1. ZnWO4 [P2/c], (001) surface, 5.0 Å film: HSE06@PBE calculated minimum direct band gap 5.711 eV
2. SnSi$_{2}$Ge$_{3}$ [Cm], (010) surface, H-capped slab of thickness 4.0 Å: DFT-HSE06 calculated minimum direct band gap 2.758 eV